Formula; Space group; Theory; Rigidity modulus [GPa]; Modulus of elasticity in tension [GPa]; Poisson's ratio; ρ [g/cm^3]; Incompressibility K [GPa]; Elastic anisotropy (universal index); observed
gallium rhodium oxide (GaRhO₃); R-3; r²SCAN; 92.0; 244; 0.33; 7.19; 234; 0.94; -
zirconium silicide (Zr₁₀Si₇); P-31m; r²SCAN; 83.5; 207; 0.24; 5.72; 134; 0.19; -
HfVAl₆ intermetallic; P4/mmm; r²SCAN; 104; 243; 0.17; 5.16; 121; 0.30; -
Mn2Te3; P21/m; r²SCAN; 15.1; 39.7; 0.32; 6.12; 36.4; 0.22; -
BaZr(PO4)2; P-3m1; r²SCAN; 42.5; 106; 0.25; 3.82; 64.2; 0.82; -
Zr₄GaC₂Bi; P-6m2; r²SCAN; 80.8; 201; 0.24; 7.75; 130; 0.01; -
La₂YMg intermetallic; I4/mmm; r²SCAN; 21.6; 52.5; 0.22; 4.81; 30.8; 1.5; -
LaAg₂Ga₂ intermetallic; I4/mmm; r²SCAN; 33.7; 89.1; 0.32; 7.79; 83.0; 0.57; -
Y₅Mg₄Al₄ intermetallic; I4/m; r²SCAN; 25.9; 67.3; 0.30; 3.33; 56.2; 5.7; -
stannite Cu2HgSiTe4; I-42m; r2SCAN+rVV10; 23.8; 62.8; 0.32; 6.53; 57.0; 0.85; density = 6.551 g/cm³ (stannite, 300 K, X-ray)
CrRh₂Pt intermetallic; P4/mmm; r²SCAN; 137; 343; 0.25; 13.4; 233; 0.34; -
AuZnGa₂ intermetallic; P2₁/m; r²SCAN; 23.5; 64.8; 0.38; 9.60; 89.1; 4.6; -
LaMgAuGa₂ intermetallic; Imm2; r²SCAN; 40.5; 104; 0.28; 7.72; 77.9; 0.27; -
scandium sulfide (ScS); P6₃/mmc; r²SCAN; 59.7; 150; 0.26; 3.58; 105; 0.18; ScS (Fm-3m): density = 3.66 g/cm³ (x-ray)
Y₂FeCu intermetallic; Amm2; r²SCAN; 28.9; 75.6; 0.31; 5.65; 66.0; 0.26; -
La₃Al₅O₁₂ garnet; -; r²SCAN; 94.7; 240; 0.27; 5.18; 172; 0.01; -
AuCu3-type YbSn₃; -; r²SCAN; 27.3; 70.3; 0.29; 8.56; 55.2; 0.12; -
magnesium zinc fluoride (Mg₂ZnF₆); Pnnm; r²SCAN; 37.8; 96.2; 0.27; 3.66; 64.5; 0.87; -
HoCo3Cu2; P6/mmm; r²SCAN; 58.2; 152; 0.31; 9.33; 131; 0.10; -
AuCu3-type LuPd₃; -; r²SCAN; 57.1; 152; 0.33; 12.4; 149; 0.99; -
KTb2CuS4; Cmcm; r²SCAN; 34.5; 86.4; 0.25; 4.97; 57.6; 0.31; -
BaCa₆ intermetallic; C2/m; r²SCAN; 7.5; 19.3; 0.28; 1.95; 14.9; 5.2; -
Ca₃Au₄Sn₂ intermetallic; C2/m; r²SCAN; 25.6; 67.8; 0.32; 8.94; 57.7; 0.67; -
VCoPdPt intermetallic; I-4m2; r²SCAN; 96.8; 249; 0.29; 12.4; 193; 0.84; -